Simulation summary

compound; case; method; remark; result
amorphous Al2O3 on amorphous SiO2; "Al atom (bonded to 4 O at 1.75 to 1.91 Å; 3.1 Å from the defect's centre; 1.8 Å into the amorphous Al2O3 from the interface) at an O vacancy with added 2 H (charge +4; 2.0 Å into the amorphous Al2O3 from the interface) in a stack"; HSE06 ΔSCF; "atoms' shifts narrowly missed their lab check; one small model of the interface; includes a wider rearrangement of the stack; an unsure alignment; atoms move off their sites; the passivant doesn't stay bonded at the defect; the frozen core made Al's shifts 12% off in test molecules"; Al 2p BE shift (reference: mean peak position inside the amorphous Al₂O₃, defect absent) 2.94 eV
clean Ru(0001); "band of the rock of CH2 bonded to C and two Ru (mixed with the wag of CH2 bonded to C and two Ru; twist of CH2 bonded to C and two Ru; the highest in wavenumber of 3 such; one mode per cell) at the reacting site after the step Et* → CH2=CH2* + H* (earlier: Et is adsorbed alone), supercell cross-section 1.0 nm²"; PBEsol; "such values missed their lab check in r2SCAN+rVV10; the product may have lower forms"; harmonic normal-mode frequency 1102 cm⁻¹